Computed values

We ran PBEsol+DMFT at 600 K with U = 4.6 eV and a fixed double counting, paramagnetic on CrRu2Rh2 [R-3m] (u: 4.6, double counting: fixed, bands: pbesol, kelvin: 600) and found that its E_g (DMFT, paramagnetic) is 0.0 eV, its DMFT quasiparticle mass enhancement m*/m_b is 1.75, its DMFT Sommerfeld coefficient per mole of formula units is 23.6 mJ/(mol K²), its maximum persistent local magnetic moment along one axis in the paramagnetic state (DMFT) is 1.51 μB and its maximum instantaneous local moment along a single axis (DMFT) is 2.64 μB.
When the chromium titanium nitride CrTiN [P4/nmm, no. 129] (double counting: fixed, bands: pbesol, kelvin: 600) is calculated with PBEsol+DMFT at 600 K with a fixed double counting, paramagnetic, the E_g (DMFT, paramagnetic) is 0.0 eV, the DMFT quasiparticle mass enhancement m*/m_b is 1.34, the DMFT Sommerfeld coefficient per mole of formula units is 7.9 mJ/(mol K²), the maximum persistent local magnetic moment along one axis in the paramagnetic state (DMFT) is 0.35 μB and the maximum instantaneous local moment along a single axis (DMFT) is 2.03 μB.
When FeNi₃Ge₃As [Pm, no. 6] (double counting: fixed, bands: r2scan, kelvin: 600) is calculated with r²SCAN+DMFT at 600 K with a fixed double counting, paramagnetic, the E_g (DMFT, paramagnetic) is 0.0 eV, the DMFT quasiparticle mass enhancement m*/m_b is 1.41, the DMFT Sommerfeld coefficient per mole of formula units is 10.9 mJ/(mol K²), the maximum persistent local magnetic moment along one axis in the paramagnetic state (DMFT) is 0.48 μB and the maximum instantaneous local moment along a single axis (DMFT) is 1.76 μB.
When the lithium chromium aluminum carbide LiCr₄AlC₂ [Pmma, no. 51] (double counting: fixed, bands: pbesol, kelvin: 600) is calculated with PBEsol+DMFT at 600 K with a fixed double counting, paramagnetic, the E_g (DMFT, paramagnetic) is 0.0 eV, the DMFT quasiparticle mass enhancement m*/m_b is 1.56, the DMFT Sommerfeld coefficient per mole of formula units is 33.9 mJ/(mol K²), the maximum persistent local magnetic moment along one axis in the paramagnetic state (DMFT) is 0.64 μB and the maximum instantaneous local moment along a single axis (DMFT) is 2.12 μB.